According to r2SCAN+rVV10 with HSE06 band edges, a S-for-Te substitution in rhombohedral Bi3SbTe6 (space group R-3m, rhombohedral) (ordered alloy, host site 6c (3 × Bi, ⟨d⟩ = 3.07 Å), μi = μi(pure element)) (remark: not checked against measurements) has a ΔHf (EF = E_VBM + Eg/2) of -0.01 eV and an energetically most favorable charge state, Fermi level halfway between VBM and CBM of 0.00 e.
According to LDA, polar Pca2₁ Hf0.5Zr0.5O2 with cation-site fractions of 6.25% Al and 3.12% W (fully relaxed at zero stress, one Zr15Hf14Al2WO64 special quasirandom structure, uniform switching path that exchanges the polar and spacer layers) (remark: not checked against measurements) has a ΔE between final and initial polarization states, E_final − E_initial, with dopants kept on their original sites of 10.6 meV per formula unit and a half the switched polarization along c of 51.4 μC/cm2.
According to RPBE, volume diffusion of phosphorus in ruthenium (remark: the same calculation in r2SCAN missed its lab check) has an activation energy for diffusion (including any defect formation energy) of 3.35 eV.
At the HSE06-D3(BJ) on r2SCAN+rVV10 geometries level, a bilayer of H-MoSeTe (Se-Mo-Te from the bottom) in AbA AcA stacking (stacking written from the bottom layer up, anion sites capitalized) (remark: not checked against measurements; sensitive to the layer spacing, which this method didn't relax) shows a relative energy with respect to AbA BaB stacking of 159.11 meV per unit cell.